{"compound": "Ca2AlGeP", "space_group": "P21/m, No. 11", "system": "T = 300 K", "method": "r2SCAN", "lattice thermal conductivity [W/(m K)]": 2.1, "isotopically pure lattice thermal conductivity [W/(m K)]": 2.2, "lattice thermal conductivity in 100 nm grains [W/(m K)]": 1.6, "lattice thermal diffusivity [mm²/s]": 1.3, "isochoric heat capacity [MJ/(m³ K)]": 1.60, "heat capacity weighted anharmonic linewidth percent of frequency": 3.2}
{"compound": "ZnFeP2O7", "space_group": "P-1, No. 2", "system": "T = 600 K", "method": "r²SCAN+U", "lattice thermal conductivity (a) [W/(m K)]": 1.4, "lattice thermal conductivity (b) [W/(m K)]": 1.9, "lattice thermal conductivity (c) [W/(m K)]": 1.6}
{"compound": "Ti2Ni2InSb", "space_group": "I-42d, No. 122", "system": "T = 600 K", "method": "r2SCAN", "lattice thermal conductivity [W/(m K)]": 6.8, "isotopically pure lattice thermal conductivity [W/(m K)]": 6.9, "lattice thermal conductivity in 100 nm grains [W/(m K)]": 4.5, "lattice thermal diffusivity [mm²/s]": 2.9, "isochoric heat capacity [MJ/(m³ K)]": 2.37, "heat capacity weighted anharmonic linewidth percent of frequency": 1.4}
{"compound": "BaGeB2Se6", "space_group": "P1, No. 1", "system": "T = 600 K", "method": "r2SCAN", "lattice thermal conductivity (a) [W/(m K)]": 1.1, "lattice thermal conductivity (b) [W/(m K)]": 0.94, "lattice thermal conductivity (c) [W/(m K)]": 0.92}
{"compound": "ZnBeO2", "space_group": "I-42d, No. 122", "system": "T = 600 K", "method": "r2SCAN", "lattice thermal conductivity (a) [W/(m K)]": 12, "lattice thermal conductivity (b) [W/(m K)]": 12, "lattice thermal conductivity (c) [W/(m K)]": 9.8}
{"compound": "AuOCl", "space_group": "R-3", "system": "at 600 K", "method": "r2SCAN", "lattice thermal conductivity (a) [W/(m K)]": 1.8, "lattice thermal conductivity (b) [W/(m K)]": 1.8, "lattice thermal conductivity (c) [W/(m K)]": 1.6}
{"compound": "Ba3B2N4", "space_group": "P212121, No. 19", "system": "T = 300 K", "method": "r2SCAN", "lattice thermal conductivity (a) [W/(m K)]": 1.3, "lattice thermal conductivity (b) [W/(m K)]": 0.98, "lattice thermal conductivity (c) [W/(m K)]": 0.89}
{"compound": "LiSr2Fe2N3", "space_group": "C2/c, No. 15", "system": "T = 300 K", "method": "r2SCAN", "lattice thermal conductivity (a) [W/(m K)]": 5.8, "lattice thermal conductivity (b) [W/(m K)]": 5.3, "lattice thermal conductivity (c) [W/(m K)]": 5.1}